Calculated properties

An O atom (bonded to 2 In, 1 Ga and 1 Zn at 1.85 to 2.47 Å) in amorphous InGaZnO4 of low density (5.53 g/cm³) (defect-free, quenched sample 3) was studied in DFT (r2SCAN) (remark: such values missed their lab check; a learned potential made the glass), where its nuclear quadrupole coupling constant C_Q of ¹⁷O equals 5.05 MHz and its EFG asymmetry parameter η equals 0.41.
Within hybrid DFT (HSE06), interstitial O in amorphous In-Ga oxide (In:Ga = 1:5) (at a site where it rests at charge 0 as a peroxide ion, with O bonded to Ga at 1.88 Å, In at 2.13 Å, and O bonded to Ga at 1.86 Å) (remark: a learned potential made the glass; not checked against measurements, and a related check on crystals missed; a single hole may be bound too weakly; one site in one model; includes a lasting rearrangement of the glass) is found to have an effective correlation energy U_eff of -0.80 eV.
Within transition-state theory on r²SCAN+rVV10 (no better than guessing on published processes), the initial uptake of tricarbonyl(trimethylenemethane)ruthenium after the inhibitor butylphosphonic acid (100 Pa; a full layer wherever it stays) on TiN(111), with a full layer of O in the places of the next N, and H on one O in three versus amorphous SiO2 with 4.1 OH per nm² (precursor at 10 Pa) (remark: this method missed its lab check on sticking probabilities; first steps on ideal surfaces, not a film's selectivity; one patch of a glass that a learned potential made; the reference surface relaxed to a lower form; the slab has a lower form; this approach missed its lab check on selectivity; uptake on SiO2 may be too high; uptake on oxidised TiN is rough) is found to have a log₁₀ of the uptake-rate ratio of oxidized TiN to SiO2 at 150 °C of 5.1 and a log₁₀ of the uptake-rate ratio of oxidized TiN to SiO2 at 250 °C of 4.3.
the aqueous cleavage of the Si-O bond of Si(OH)3-OSiH3 (a cluster model of SiO2) by HF (2 further explicit waters, etchant at 1 mol/L, associative path) was studied in LC-ωPBE-D3(BJ)/SMD//B3LYP-D4 (remark: this method missed its lab check; the change with temperature is unreliable), where its per-bond log10 TST rate (rate in s⁻¹) for 1 M etchant at T = 80 °C equals 1.3.
one Ru atom on unsupported monolayer h-BN with a hole formed by removing one N and its three neighbours, its 6 rim atoms replaced with O (landing site, 68 atoms in the sheet supercell) was studied in HSE06+rVV10 on r²SCAN+rVV10 geometries, where its top filled electronic level, measured from the vacuum level on the side where the atom sits equals -4.62 eV and its LUMO energy relative to the vacuum level on the atom's side equals -2.42 eV.
Within r²SCAN with a full core hole, the mean spectrum of 32 random O atoms in amorphous indium-zinc oxide (1:1 In:Zn) (defect-free, 1 eV broadening, energy axis calibrated against the measured ZnO peak) (remark: such values missed their lab check; a learned potential made the glass) is found to have an oxygen K-edge XAS onset (0.25 Mb cross-section threshold) of 531.54 eV, an intensity-weighted mean energy of the O K-edge absorption (528–548 eV) of 538.29 eV, an oxygen K-edge absorption peak energy (1st of 2 peaks) of 533.6 eV and a hν at the 2nd of 2 O K-edge absorption maxima of 537.4 eV.
Within r²SCAN with HSE06 band edges, Si at an interstitial site in AlN (remark: a lower state may be missing; the guest may have taken a host atom's site; an unsure finite-size correction; the host's gap may be too narrow) is found to have a (+2/+4) thermodynamic transition level above the valence band edge of 2.29 eV and a (+2/+4) thermodynamic transition level below the conduction band edge of 3.31 eV.
Within scalar-relativistic r²SCAN, an isolated pair of neutral Rb and Pb atoms (lowest electronic state found, relative to the separate atoms) (remark: not checked against measurements; lacks spin-orbit coupling, which matters here) is found to have a pair interaction energy at an interatomic distance of 1.1 Å of 183.6 eV, a pair interaction energy at an interatomic distance of 1.2 Å of 123.7 eV, a pair interaction energy at an interatomic distance of 1.3 Å of 84.90 eV, a pair interaction energy at an interatomic distance of 1.4 Å of 58.99 eV, a pair interaction energy at an interatomic distance of 1.5 Å of 41.32 eV and a pair interaction energy at an interatomic distance of 1.6 Å of 29.11 eV.
Within LAK + Landauer transport, Al at the Σ13 (431)[-111] symmetric tilt grain boundary in bcc Mo (substituting for Mo, 0.99 solute atoms per nm²) (remark: the same calculation in r2SCAN missed its lab check on pure metals' clean boundaries; may not be converged) is found to have a change in specific resistance relative to the clean grain boundary of 0.079 fΩ m², a resistance–area product (RA) of 0.942 fΩ m², a mean electron reflectance of 51.8 % and a G/A (Landauer) of 0.5497 ×10¹⁵ S/m².
Tricarbonyl(trimethylenemethane)ruthenium adsorbed on a full inhibitor layer of (dimethylamino)trimethylsilane (bound by SiMe3(NMe2) + H* → SiC3H9* + C2H7N; 3.4 per nm²), less one molecule per cell, on a-TiO2 with a surface OH coverage of 4.1 per nm² (in-plane cell area 1.46 nm²) was studied in transition-state theory on ωB97M-V//r²SCAN+rVV10 (remark: not checked against measurements; one patch of a glass that a learned potential made; with estimated vibrations), where its activation energy of non-dissociative desorption at 250 °C (Arrhenius) equals 0.54 eV, its log10 k_des (k_des in s⁻¹) for desorption of the intact molecule at 150 °C equals 11.0 and its log10 k_des (k_des in s⁻¹) for desorption of the intact molecule at 250 °C equals 12.3.
AlPtZr (P-62m) (r2SCAN-relaxed structure) was studied in LAK + Boltzmann transport with a constant mean free path (remark: the same calculation in r2SCAN missed its lab check; so anisotropic that a polycrystal's value can lie far from the mean), where its Hall carrier concentration n_H at 295 K (from the magnitude of the mean R_H) equals 0.936 ×10²² cm⁻³ and its Hall mobility per nanometre of carrier mean free path (T = 295 K) equals 3.87 cm²/Vs.
SiH(CH3)3 adsorbed on the Ni(111) surface was studied in optB88-vdW//rev-vdW-DF2 (remark: the same calculation in rev-vdW-DF2 missed its lab check on binding energies), where its free energy of adsorption with harmonic vibrational contributions at 200 °C and 10 Pa equals 0.54 eV, its free energy of adsorption with harmonic vibrational contributions at 300 °C and 10 Pa equals 0.76 eV and its free energy of adsorption with harmonic vibrational contributions at 400 °C and 10 Pa equals 0.97 eV.
charge-compensated Gd/Si co-doped polar orthorhombic HfO2 (Pca2_1) with Gd on 12.5% and Si on 6.25% of cation sites and vacancies on 3.12% of O sites (stress-free, one Hf26Gd4Si2O62 SQS, monodomain, 1 = long axis, 3 = polarization direction with fluorite as the nonpolar reference) was studied in DFT (r2SCAN) (remark: not checked against measurements; the polar phase is strongly distorted; functionals disagree widely), where its d33 piezoelectric coefficient equals -0.9 pm/V and its substrate-clamped piezoelectric response d33,f along c equals -3.15 pm/V.
Within hybrid DFT (HSE06), interstitial Cl in amorphous Ga2O3 (Fermi level at the conduction band minimum, against ½Cl2) (remark: a learned potential made the glass; not checked against measurements) is found to have a formation energy standard deviation among defect sites, charge -1 of 0.31 eV.
Within r²SCAN+rVV10, a Cl atom (bonded to Ta; Cl-Ta 2.26 Å) of intact adsorbed TaCl5 on α-cristobalite SiO2(101) with 2.4 OSiMe3 and 2.4 OH per nm² (coverage 0.61 per nm²) (remark: one of several forms of this termination) is found to have a height above the topmost non-hydrogen atom of the adsorbate-free surface of 0.8 Å.
Within hybrid DFT (HSE06), Al at an interstitial site in Si (M_tot = 1 μ_B at q = +2, M_tot = 0 μ_B at q = +1) (remark: such values missed their lab check) is found to have a lattice relaxation energy in charge state +2, starting from the relaxed structure of charge state +1 of 0.01 eV, a Huang–Rhys factor on the q = +2 potential energy surface, starting from the q = +1 structure of 0.32, an effective phonon energy at charge +2, +2/+1 configuration coordinate of 34 meV, a lattice relaxation energy in charge state +1, starting from the relaxed structure of charge state +2 of 0.01 eV, a Huang–Rhys factor on the q = +1 potential energy surface, starting from the q = +2 structure of 0.31 and an effective phonon energy at charge +1, +2/+1 configuration coordinate of 33 meV.